DFT results

monoclinic SSe3Sn2 (P2/m), freestanding sheet, 1 layer by rev-vdW-DF2 (remark: doubtful) → ionization potential (IP) 6.3 eV
tetragonal H4N2Sr (I41/amd), (0 0 1) surface plane, 10.9 Å film by optPBE-vdW → ionization potential (IP) 4.0 eV
Sc2Te3 (R-3), (11-20) surface, 10.6 Å film by PBEsol → ionization potential (IP) 5.4 eV
monoclinic CaCuScSe3 (P21/m), (0 0 1) surface plane, 16.9 Å film by HSE06 → ionization potential (IP) 5.5 eV
Ga6SSe5, Te_Se (site 4 of 5) in a sheet, 1 in 15 by r2SCAN (remark: doubtful) → ionization potential (IP) 6.1 eV
monoclinic La2MgO6Zr (P21/c), (0 1 0) surface plane, 5.8 Å film by HISS+SOC → ionization potential (IP) 6.5 eV
MgBe2N2 (P-3m1), (10-11) surface, 13.6 Å film by HSE06 → ionization potential (IP) 4.6 eV
rhombohedral ClCsHRb (R3m), (11-20) surface plane, 6.8 Å film by TASK → ionization potential (IP) 3.5 eV
hexagonal AsAuSr (P-6m2), (11-20) surface plane, 4.4 Å film by PBEsol → ionization potential (IP) 3.5 eV
NdSeF (P4/nmm), (100) surface, 4.0 Å film by PBEsol → ionization potential (IP) 5.5 eV
Br3Sc, Se_Br in a sheet, 4.17% Se by LDA → ionization potential (IP) 6.8 eV
Cs2F6RbSc, (110) surface slab, about 13 Å thick (on the ordered crystal's own axes) by HISS+SOC → ionization potential (IP) 9.5 eV
MgSnSb2 (I-42d), (110) surface, 6.9 Å film by PBEsol → ionization potential (IP) 4.8 eV
tetragonal BeCu2I4 (I-42m), (1 0 1) surface plane, 21.0 Å film by HSE06 → ionization potential (IP) 6.2 eV
MgBeCd2Te4 (Cm), (010) surface, 8.8 Å film by r2SCAN → ionization potential (IP) 5.7 eV
tetragonal Ga2SSi (I-42d), (1 1 0) surface plane, 9.8 Å film by PBEsol+D3(BJ) → ionization potential (IP) 5.2 eV
In2GaPSb2 (I-4m2), (100) surface, 4.4 Å film by mBEEF → ionization potential (IP) 5.0 eV
MgCd2SSe2 (Cmc21), (010) surface, 7.3 Å film by PBEsol+D3 → ionization potential (IP) 6.0 eV
In2Te5(II) (C2/c), freestanding sheet, 2 layers by rVV10 → ionization potential (IP) 5.1 eV
BaMoF6, (11-20) film, about 11 Å thick (on the ordered crystal's own axes), with Cl for the outermost F by r2SCAN → ionization potential (IP) 6.5 eV
orthorhombic Hf2SSe3 (Pmn21), freestanding sheet, 3 layers by rVV10 (remark: doubtful) → ionization potential (IP) 5.6 eV
CaBiS2Cl (C2/m), (100) surface, 19.7 Å film by HSE06 → ionization potential (IP) 5.9 eV
scheelite GdO4V, (0 0 1) surface plane, 5.6 Å film by BEEF-vdW → ionization potential (IP) 7.5 eV
tetragonal NV (I41md), (1 1 0) surface plane, 6.6 Å film by PBEsol → ionization potential (IP) 3.2 eV